3C-SiC, substitutional Al on the Si site (AlSi), q = -1, without phonon-carrier scattering / r²SCAN + T-matrix and Boltzmann transport (remark: this method missed its lab check on dopants that give free carriers; the defect's scattering is probably a little low) / lattice thermal conductivity at 300 K (1e17 defects/cm³): 505 W/(m K) / lattice thermal conductivity at 300 K (1e18 defects/cm³): 504 W/(m K) / lattice thermal conductivity at 300 K (1e19 defects/cm³): 496 W/(m K) / lattice thermal conductivity at 300 K (1e20 defects/cm³): 440 W/(m K) / lattice thermal conductivity at 300 K (1e21 defects/cm³): 296 W/(m K)
AlN, Mo at an interstitial site (Mo_i), N_defect = 1E+20 cm-3, zero defect charge / PBEsol (partly with r²SCAN force constants) + T-matrix and Boltzmann transport (remark: the same calculation in r2SCAN missed its lab check; from a small supercell, whose images affect the defect strongly) / lattice thermal conductivity at 300 K (perpendicular to c): 111 W/(m K) / lattice thermal conductivity at 300 K (along c): 112 W/(m K)
diamond cubic Si [Fd-3m], Mo on Si's site, neutral, 2 unpaired electrons, 1e20 defects/cm³ / PBEsol (partly with r²SCAN force constants) + T-matrix and Boltzmann transport (remark: the same calculation in r2SCAN missed its lab check; leaves out scattering by the defect's spin or reorientation; from a small supercell, whose images affect the defect strongly) / lattice thermal conductivity at 300 K (free paths limited by boundaries to 20 nm): 11.1 W/(m K) / lattice thermal conductivity at 300 K (free paths limited by boundaries to 100 nm): 19.8 W/(m K) / lattice thermal conductivity at 300 K (free paths limited by boundaries to 1000 nm): 29.8 W/(m K)
ZnInGaO4 [R3m], substitutional La on the Zn site (LaZn), ordered host, defect charge +1, carrier scattering of phonons omitted, direction-averaged / r²SCAN + T-matrix and Boltzmann transport (remark: this method missed its lab check on dopants that give free carriers; the defect's scattering is probably a little low; the real, disordered material conducts heat much less well) / lattice thermal conductivity at 300 K (1e17 defects/cm³): 24.7 W/(m K) / lattice thermal conductivity at 300 K (1e18 defects/cm³): 24.2 W/(m K) / lattice thermal conductivity at 300 K (1e19 defects/cm³): 21.4 W/(m K) / lattice thermal conductivity at 300 K (1e20 defects/cm³): 14.3 W/(m K) / lattice thermal conductivity at 300 K (1e21 defects/cm³): 6.59 W/(m K)
C [Fd-3m], Cd on C's site, charge -2, no free-carrier scattering / PBEsol (partly with r²SCAN force constants) + T-matrix and Boltzmann transport (remark: the same calculation in r2SCAN missed its lab check on dopants that give free carriers; from a small supercell, whose images affect the defect strongly) / lattice thermal conductivity at 300 K (1e17 defects/cm³): 2280 W/(m K) / lattice thermal conductivity at 300 K (1e18 defects/cm³): 2110 W/(m K) / lattice thermal conductivity at 300 K (1e19 defects/cm³): 1440 W/(m K) / lattice thermal conductivity at 300 K (1e20 defects/cm³): 463 W/(m K)
sapphire (Al₂O₃), substitutional Bi impurity at the Al site, direction-averaged, at a neutral defect density of 1e20 cm^-3 / r²SCAN + T-matrix and Boltzmann transport (remark: this method missed its lab check; may not be converged in the phonon mesh) / lattice thermal conductivity at 300 K (free paths limited by boundaries to 20 nm): 10.4 W/(m K) / lattice thermal conductivity at 300 K (free paths limited by boundaries to 100 nm): 15.4 W/(m K) / lattice thermal conductivity at 300 K (free paths limited by boundaries to 1000 nm): 20.5 W/(m K)